Computed values

Q: What does DFT (r2SCAN) give for monoclinic ScWN3 [P21/m, monoclinic]?
A: The second-order elastic constant C44 is 101 GPa, the second-order elastic constant C55 is 46.6 GPa, the second-order elastic constant C66 is 55.4 GPa, the second-order elastic constant C15 is -15.2 GPa, the second-order elastic constant C25 is 19.4 GPa and the second-order elastic constant C35 is 3.4 GPa.